When Ga₂O₃ in C2/m, #12 (β-gallia-type structure, axes b < c < a, β = 104°, in uniaxial strain normal to (001), lateral lattice held) is calculated with DFT-r2SCAN (remark: not checked against measurements; in r2SCAN an instability sets in before the peak), the theoretical strength in uniaxial strain, taken at the first true-stress peak is 29.7 GPa, the engineering strain at the peak of the tensile stress–strain curve is 11.2 % and the ideal-strength-to-longitudinal-modulus ratio (σ_ideal/M) is 0.083.

When SiO₂ in P3₁21, #152 (α-quartz structure, in uniaxial strain normal to (0001), lateral lattice held) is calculated with RPBE (remark: not checked against measurements; another distortion may set in much earlier; the crystal gives way abruptly), the theoretical strength in uniaxial strain, taken at the first true-stress peak is 50.2 GPa and the engineering strain at the peak of the tensile stress–strain curve is 36 %.

We ran RPBE on Al₂O₃ in R-3c, #167 (corundum-type structure, in uniaxial strain normal to (0001), lateral lattice held) (remark: not checked against measurements; in r2SCAN an instability sets in before the peak) and found that its theoretical strength in uniaxial strain, taken at the first true-stress peak is 50.3 GPa and its engineering strain at the peak of the tensile stress–strain curve is 16.9 %.

When InP in F-43m (in uniaxial strain normal to (111), lateral lattice held) is calculated with HSE06 on r2SCAN geometries (remark: not checked against measurements), the ideal strength under uniaxial strain (estimated at the r2SCAN peak strain) is 12.1 GPa.

When TiN in Fm-3m (in uniaxial strain normal to (111), lateral lattice held) is calculated with DFT-PBEsol (remark: not checked against measurements; in r2SCAN an instability sets in before the peak), the theoretical strength in uniaxial strain, taken at the first true-stress peak is 101.2 GPa and the engineering strain at the peak of the tensile stress–strain curve is 45 %.

When TiSi₂ in Fddd, #70 (C54 structure, axes b < a < c, in uniaxial strain normal to (001), lateral lattice held) is calculated with RPBE (remark: not checked against measurements; in r2SCAN an instability sets in before the peak), the theoretical strength in uniaxial strain, taken at the first true-stress peak is 28.4 GPa and the engineering strain at the peak of the tensile stress–strain curve is 21 %.

When GaAs in F-43m (in uniaxial strain normal to (110), lateral lattice held) is calculated with DFT-r2SCAN (remark: not checked against measurements), the theoretical strength in uniaxial strain, taken at the first true-stress peak is 14.8 GPa, the engineering strain at the peak of the tensile stress–strain curve is 24 % and the ideal-strength-to-longitudinal-modulus ratio (σ_ideal/M) is 0.104.

We ran DFT-PBEsol on AlN in P6₃mc, #186 (wurtzite structure, in uniaxial strain normal to (0001), lateral lattice held) (remark: not checked against measurements) and found that its theoretical strength in uniaxial strain, taken at the first true-stress peak is 39.6 GPa and its engineering strain at the peak of the tensile stress–strain curve is 15.9 %.

We ran DFT-r2SCAN on Ir in Fm-3m (in uniaxial strain normal to (110), lateral lattice held) (remark: not checked against measurements; in r2SCAN an instability sets in before the peak) and found that its theoretical strength in uniaxial strain, taken at the first true-stress peak is 45.8 GPa, its engineering strain at the peak of the tensile stress–strain curve is 15 % and its ideal-strength-to-longitudinal-modulus ratio (σ_ideal/M) is 0.064.